r2SCAN run on tetragonal BiGd4SbC4 (space group P4/mmm) finished: net moment = 2.80 μB/atom